First-principles data

## rubidium manganese oxide RbMn4O8 in Cm, #8
r2SCAN results
E_f: -2.1 eV atom⁻¹

## InCdMgAsSe2 in P63mc, #186
r2SCAN results
net spin moment: 0.0 μ_B/atom

## Tb-Ni-Ga-Al compound Tb2Ni6GaAl9 in P6/mmm, #191
r2SCAN results
electrical resistivity at 300 K: 15 uOhm cm

## Ga11SiO18 in Cm, #8
r2SCAN results
volume per atom: 11 A^3/atom

## Ir2RhVTaMgSb3 in Cm, #8
r2SCAN results
volume per atom: 19 A^3/atom

## Ca-Nb-In compound CaNb5In4 in P4/mmm, #123, spin-orbit: if heavy
r2SCAN results
logarithmic moment ω_log of the Eliashberg spectral function at the r2SCAN level, after any spin-orbit correction: 11.8 meV
r2SCAN London penetration depth λ_L in the clean limit, including any SOC correction: 78 nm
coherence length ξ of the defect-free superconductor from r2SCAN, with any correction for spin-orbit interaction: 76 nm
r2SCAN pairing gap variation over the Fermi surface, with spin-orbit correction if any: 38 %
product λ⟨ω²⟩ of EPC constant and mean square phonon frequency in r2SCAN, with any SOC correction: 185 meV²
μ₀H_c(0 K): 43 mT

## ScTeS in P-1, #2, temperature: 600, bands: hse06, carriers: holes, doping: 19
perturbation theory (r2SCAN) results
electronic dielectric constant supplied to AMSET: 13.7

## yttrium iron cobalt silicide Y2FeCo3Si4 in C222, #21
r2SCAN results
rigidity modulus: 111 GPa
Young's modulus: 269 GPa

## HfLuCN in R3m, #160
r2SCAN results
E_f: -1.5 eV atom⁻¹

## SnPbTeSe in P4/nmm, #129
r2SCAN+rVV10 results
theoretical density: 7.26 g/cm^3
cohesive energy E_c: 3.38 eV atom⁻¹

## indium titanium sulfide InTiS2 in P63/mmc, #194, (0001) face
r2SCAN results
surface energy σ: 0.3 J/m²

## tantalum antimonide Ta3Sb in Pm-3n, #223, spin-orbit: if heavy
the Boltzmann equation for a metal (r2SCAN, scaled by Ziman's formula, with PBEsol's spin-orbit correction) results
Ziman resistivity ρ_e-ph at T = 77 K (r²SCAN plus SOC correction, if any): 17.23 uOhm cm

## tantalum vanadium carbide Ta3VC4 in Cmmm, #65
r2SCAN results
volume per atom: 11 A^3/atom

## zircon-type tantalum borate, temperature: 300, mass of: Ta, mass: 92.9
Boltzmann equation in the hybrid HSE06, with Ta's mass set to 92.9 results
off-diagonal share of the phonon thermal conductivity at 300 K in an HSE06 BTE calculation with the mass of one atomic species changed: 0.98 %
proportion of heat-carrying phonon scattering due to 4-phonon interactions at 300 K (Peierls-Boltzmann equation, HSE06 hybrid functional, one element assigned a different mass): 1.9 %
MFP above which phonons carry half of the heat at 300 K (HSE06 Boltzmann transport, mass of one element altered): 141.5 nm
HSE06 phonon BTE thermal conductivity in the a direction at 300 K with a modified mass for one atomic species: 45.24 W/(m·K)
lattice thermal conductivity along the b axis at 300 K from the Boltzmann transport equation in HSE06 with the atomic mass of one element changed: 45.24 W/(m·K)
c-axis lattice thermal conductivity κ_l at T = 300 K from Boltzmann transport with the HSE06 hybrid functional and a modified mass for one element: 59.42 W/(m·K)

## Ti3BeB4C in Amm2
r2SCAN results
ρ(300 K) for 8 nm × 8 nm wire from r2SCAN: 37.8 uOhm cm

## Li3GaF6 in P21/c
r2SCAN+D4 results
net spin moment: 0.0 μ_B/atom

## sodium iron rhodium oxide Na2FeRhO4 in P2/m, #10
r2SCAN+U results
volume per atom: 11 A^3/atom

## La4AsS3 in I4/mmm, #139
r2SCAN, for the best-conducting or the mean polarisation results
E_pl of the lowest plasmon mode (best-conducting or average polarization): 1.86 eV

## SrHfB2O6 in R-3, #148
r2SCAN results
theoretical density: 5.25 g/cm^3
formation energy ΔE_cp relative to the most competing phases: -14 meV per atom
cohesive energy E_c: 6.96 eV atom⁻¹

## magnesium cadmium zinc telluride Mg2CdZnTe4 in Cm, #8
r2SCAN+rVV10 results
volume per atom: 32 A^3/atom

## barium gold arsenide Ba2AuAs in Fm-3m, #225, temperature: 300
r2SCAN+rVV10 results
lattice thermal conductivity along the most conductive direction at 300 K (BTE, r2SCAN): 1.01 W/(m·K)
r2SCAN-BTE orientationally averaged lattice thermal conductivity at 300 K in the isotopically pure limit: 1.01 W/(m·K)
Γ_4ph/Γ_total of heat-carrying phonons at 300 K (r2SCAN, BTE): 14.0 %
phonon mean-free-path at a normalised accumulated thermal conductivity of 0.5 at 300 K (Peierls–Boltzmann equation, r²SCAN): 4.2 nm
lattice thermal conductivity along the a axis at 300 K from the Boltzmann transport equation with r2SCAN: 1.01 W/(m·K)
κ_ph(300 K) parallel to b from the Peierls–Boltzmann equation at the r²SCAN level: 1.01 W/(m·K)

## Ag2Au4Bi in Cmcm
r2SCAN results
root-mean-square band velocity at E_F: 8.65 10⁵ m/s
plasma frequency along the a axis: 6.38 eV
plasma energy along the b direction: 5.36 eV
ω_p,c: 5.94 eV

## TbTeF in P213, #198, (110) face
r2SCAN results
surface energy σ: 0.5 J/m²

## lithium iron fluoride LiFeF4 in P21/c, #14
r2SCAN+U results
remark: without LO-TO splitting
highest phonon wavenumber at q = 0 (without LO–TO splitting): 582 cm^-1